DFT results

Crystal  Space group  Theory  Result
NaCrF$_4$  P2$_1$/c  r2SCAN+U  elastic constant (C11) 67.4 GPa; elastic constant (C12) 38.1 GPa; elastic constant (C13) 25.1 GPa; elastic constant (C22) 99.6 GPa; elastic constant (C23) 21.8 GPa; elastic constant (C33) 137 GPa
MgCoGe$_2$O$_6$  P$\bar{1}$  r2SCAN+U  elastic constant (C45) 2.5 GPa; elastic constant (C46) 4.1 GPa; elastic constant (C56) -4.4 GPa
ScZrCo$_2$Al  Imm2  DFT (r2SCAN)  elastic constant (C44) 34.8 GPa; elastic constant (C55) 62.1 GPa; elastic constant (C66) 56.2 GPa
Pd4PtAu3  I4/mmm  DFT (r2SCAN)  elastic constant (C11) 217 GPa; elastic constant (C12) 157 GPa; elastic constant (C13) 168 GPa; elastic constant (C33) 213 GPa; elastic constant (C44) 68.7 GPa; elastic constant (C66) 60.0 GPa
nickeline (NiAs)  P6$_3$/mmc  DFT (r2SCAN)  elastic constant (C11) 223 GPa; elastic constant (C12) 131 GPa; elastic constant (C13) 98.0 GPa; elastic constant (C33) 239 GPa; elastic constant (C44) 63.7 GPa
(N$_2$H$_5$)$_4$(P$_4$O$_{12}$)  P$\bar{1}$  r2SCAN+rVV10  elastic constant (C11) 50.3 GPa; elastic constant (C12) 22.3 GPa; elastic constant (C13) 13.7 GPa; elastic constant (C22) 49.8 GPa; elastic constant (C23) 20.5 GPa; elastic constant (C33) 35.7 GPa
Cs4PbO3  P21  r2SCAN+rVV10  elastic constant (C44) 0.0 GPa; elastic constant (C55) 10.1 GPa; elastic constant (C66) 5.7 GPa; elastic constant (C15) 1.0 GPa; elastic constant (C25) -2.4 GPa; elastic constant (C35) -1.1 GPa
CsSm2CuSe4  Cmcm  r2SCAN+rVV10  elastic constant (C11) 95.6 GPa; elastic constant (C12) 35.6 GPa; elastic constant (C13) 24.0 GPa; elastic constant (C22) 74.4 GPa; elastic constant (C23) 37.8 GPa; elastic constant (C33) 88.2 GPa